Calculated properties

## InGa$_{2}$S$_{2}$Se (Cm)
DFT-LDA results
hole mass (harmonic mean over directions): 0.658 m_e

## wurtzite MgS (P63mc)
r²SCAN results
highest zone-centre vibration of the computed cell: 342.2 cm⁻¹

## IrCuSn$_{4}$ (P4/mmm)
GGA-PBEsol results
phonon-limited resistivity at 300 K: 17 μΩ cm

## Hf$_{2}$Nb$_{5}$ (R$\bar{3}$m)
SG4 results
density of states within about 0.2 eV of the Fermi level: 1.502 states/eV per atom

## LiZnPO4 (I-4), -0.5% uniaxial strain along [100]
optB88-vdW+U results
energy relative to the unstrained cell: 0.076 meV/atom
uniaxial stress, positive in tension: -0.277 GPa

## dibismuth triselenide (P2$_{1}$/m)
HSE results
calculated smallest direct gap: 1.257 eV
lab value: Bi2Se3 (R-3m): band gap = 0.3 eV (298 K)

## BaCdGaGe$_{2}$ (I$\bar{4}$m2)
PET-MAD-S 1.6 (machine-learned potential) results
remark: doubtful: it relaxed to a cell whose proportions differ from the given one's by over 8%; without LO-TO splitting
highest zone-center phonon frequency: 165 cm-1

## ZnIn2Se4 (P-42m), +2% biaxial strain in the (001) plane
r²SCAN results
lowest optical phonon at the zone centre (negative if imaginary): 56.06 cm⁻¹

## Rh$_{2}$RuCuHf$_{8}$ (I4/mmm)
GGA-PBEsol results
density of states within about 0.4 eV of the Fermi level: 0.753 states/eV per atom
shear modulus (Hill average): 67.05 GPa
Young's modulus (Hill average): 175.9 GPa
elastic constant C11: 249.0 GPa
elastic constant C12: 106.2 GPa
elastic constant C13: 120.2 GPa

## AgCuAl$_{6}$ (Fm$\bar{3}$m)
PET-OMAD-S (machine-learned potential) results
shear modulus (Hill average): 35.03 GPa
Young's modulus (Hill average): 93.74 GPa
elastic constant C11: 147.2 GPa
elastic constant C12: 70.87 GPa
elastic constant C44: 33.08 GPa
Poisson's ratio (Hill average): 0.338

## BaPdGe$_{2}$ (R$\bar{3}$m)
r²SCAN results
lattice constant a: 4.308 Å
lattice constant c: 17.85 Å
density: 6.757 g/cm³
mean distance to the nearest neighbour: 2.782 Å

## Ca$_{3}$SeC$_{3}$ (Cmmm), +0.5% uniaxial deformation along [010]
PBEsol+D4 results
energy relative to the unstrained cell: 0.256 meV/atom
uniaxial stress, positive in tension: 0.808 GPa